DFT results

Formula  Space group  measured  Method  Remark  Surface energy γ [J m⁻²]
(1 0 1) Na8TbPaMo8O32 surface  I-4  -  r2SCAN meta-GGA  may be polar  0.62
(0 0 1) Cu2Au3 surface  I4/mmm  Cu0.4Au0.6 (alloy): mean surface energy = 0.91 J/m² (1123 K)  r2SCAN meta-GGA  -  0.87